Formula  Symmetry  System  Theory  Result
AuPt₂La  C2/m  -  WC  mean density of states in a window of roughly ±0.4 eV centred on EF 0.363 states/eV per atom
Ga₃Ni₃Ir₃Mg₂Li  Imm2  -  BEEF-vdW  mean density of states in a window of roughly ±0.4 eV centred on EF 0.362 states/eV per atom; ΔE_mix vs. F4̄3m MgIrNiGa and F4̄3m LiIrNiGa -2.839 meV/atom
Al₂InScN₄  C2/m  -  HISS  elastic-constant Debye temperature TD 826.3 K
PdIn  Pm-3m  +2% biaxial strain in the (111) plane  r2SCAN+rVV10  mean density of states in a window of roughly ±0.2 eV centred on EF 0.323 states/eV per atom; avg. Fermi velocity vF 10.87 10⁵ m/s; strain-induced change in total energy 8.387 meV/atom; mean biaxial stress (tension positive) 4.268 GPa